ZrRuIn, (010)-oriented film, thickness ≈ 12 Å, indexed as {001} in the underlying tetragonal cell, Cd substituted for the outermost In / TASK / mean density of states in a window of roughly ±0.2 eV centred on EF 0.690 states/eV per atom
PtV₂Te₆ [C2/m], two-dimensional structure, 2 ML / rVV10 / mean density of states in a window of roughly ±0.2 eV centred on EF 0.674 states/eV per atom / spin polarization P close to the Fermi level 45.39 % / largest atomic spin magnetic moment 1.435 μB
Sc₄CoPd₂Zn [R3̄m] / DFT-HSE06 / mean density of states in a window of roughly ±0.2 eV centred on EF 0.452 states/eV per atom
Pt2PdCu3 [P4/mmm] / DFT-HSE06 / mean density of states in a window of roughly ±0.2 eV centred on EF 0.379 states/eV per atom
Ag₄Al (110) surface [I4/m], thickness t = 4.5 Å / DFT (LDA) (remark: doubtful) / mean density of states in a window of roughly ±0.2 eV centred on EF 0.309 states/eV per atom
MoPt₂ [Immm] / rev-vdW-DF2 / mean density of states in a window of roughly ±0.2 eV centred on EF 0.633 states/eV per atom / Fermi-surface average of vF 5.179 10⁵ m/s
Nb2RhAu2 [Immm] / DFT-HSE06 / mean density of states in a window of roughly ±0.2 eV centred on EF 0.545 states/eV per atom
Rh2B [Pnma], (010) surface, 7.5 Å film / DFT-r2SCAN / mean density of states in a window of roughly ±0.2 eV centred on EF 0.982 states/eV per atom
Sc₅HfZn₆, (010)-oriented film, slab thickness ca. 14 Å, Miller indices {110} in the underlying cubic lattice, Lu substitution at the outermost Sc positions / DFT-PBEsol / mean density of states in a window of roughly ±0.2 eV centred on EF 1.021 states/eV per atom
MnFeAl [P4/nmm] / PBEsol+SOC / mean density of states in a window of roughly ±0.2 eV centred on EF 0.981 states/eV per atom / largest atomic spin magnetic moment 1.722 μB / largest orbital moment magnitude on any atom 0.037 μB
HfMoAs [P-62m] / DFT-HSE06 / mean density of states in a window of roughly ±0.2 eV centred on EF 0.266 states/eV per atom
Sc₅HfN₄, (100)-oriented film, thickness: approx. 13 Å, indexing: ordered cell, substitution: Bi for outermost Sc / DFT (LDA) / mean density of states in a window of roughly ±0.2 eV centred on EF 0.249 states/eV per atom
Sc₂Se (100) surface [Pnma], thickness t = 3.6 Å / DFT-r2SCAN / mean density of states in a window of roughly ±0.2 eV centred on EF 1.323 states/eV per atom
WNiAl [Cmmm], (100) surface, 8.1 Å film / HISS+SOC / mean density of states in a window of roughly ±0.2 eV centred on EF 0.457 states/eV per atom
W₂NiP₃ (100) surface [C2/m], thickness t = 6.1 Å / DFT-PBEsol / mean density of states in a window of roughly ±0.2 eV centred on EF 0.798 states/eV per atom
Y₄PdZn₂Al (101̄0) surface [R3̄m], thickness t = 5.7 Å / DFT (LDA) / mean density of states in a window of roughly ±0.2 eV centred on EF 0.817 states/eV per atom
ZrTaCoSi₂ (100) surface [I4̄m2], thickness t = 7.5 Å / DFT-HSE06 / mean density of states in a window of roughly ±0.2 eV centred on EF 0.240 states/eV per atom / spin polarization P close to the Fermi level 25.21 % / largest atomic spin magnetic moment 1.727 μB
MgLa2Y [I-4m2], (100) surface, 7.4 Å film / DFT-PBEsol / mean density of states in a window of roughly ±0.2 eV centred on EF 1.553 states/eV per atom
MnFe₅Co₂ (010) surface [Cmm2], thickness t = 3.9 Å / DFT-HSE06 / mean density of states in a window of roughly ±0.2 eV centred on EF 0.318 states/eV per atom / spin polarization P close to the Fermi level -30.15 % / largest atomic spin magnetic moment 3.193 μB
TaIrNiZn [I4̄m2] / DFT-r2SCAN / mean density of states in a window of roughly ±0.2 eV centred on EF 0.301 states/eV per atom / Fermi-surface average of vF 2.349 10⁵ m/s
Zr3AlN, (110) film, about 10 Å thick / DFT-r2SCAN / mean density of states in a window of roughly ±0.2 eV centred on EF 0.796 states/eV per atom
Sc4InSnC2 [P-6m2], (11-20) surface, 8.3 Å film / DFT-r2SCAN / mean density of states in a window of roughly ±0.2 eV centred on EF 0.426 states/eV per atom
CuGe₃As₄ (010) surface [Pmn2₁], thickness t = 13.3 Å / DFT-HSE06 / mean density of states in a window of roughly ±0.2 eV centred on EF 0.298 states/eV per atom
PdNiGe [P-62m], (10-10) surface, 10.8 Å film / HSE12s / mean density of states in a window of roughly ±0.2 eV centred on EF 0.264 states/eV per atom
In2Te [C2/m], (010) surface, 10.9 Å film / optB88-vdW / mean density of states in a window of roughly ±0.2 eV centred on EF 0.350 states/eV per atom
ordered ZrIn₀.₅Al₀.₅ (100) surface [I4̄m2], thickness t = 4.1 Å / BLYP / mean density of states in a window of roughly ±0.2 eV centred on EF 0.825 states/eV per atom
Ba₂Sr₃Pd (010) surface [Immm], thickness t = 11.9 Å / DFT-HSE06 / mean density of states in a window of roughly ±0.2 eV centred on EF 0.798 states/eV per atom
Sc₂Ti₂CBi₂ [I4/mmm] / DFT-PBEsol / mean density of states in a window of roughly ±0.2 eV centred on EF 0.688 states/eV per atom
Pd₂Al, (001)-oriented film, approximately 15 Å thick / DFT (LDA) (remark: doubtful) / mean density of states in a window of roughly ±0.2 eV centred on EF 0.367 states/eV per atom
MgYAl4 [Immm], (100) surface, 6.7 Å film / DFT-r2SCAN (remark: doubtful) / mean density of states in a window of roughly ±0.2 eV centred on EF 0.433 states/eV per atom
CoAgAl2 [Fm-3m] / DFT-HSE06 / mean density of states in a window of roughly ±0.2 eV centred on EF 0.393 states/eV per atom / Fermi-surface average of vF 8.109 10⁵ m/s
Y₅TiN₆ (010) surface [C2/m], thickness t = 15.1 Å / DFT-r2SCAN / mean density of states in a window of roughly ±0.2 eV centred on EF 0.232 states/eV per atom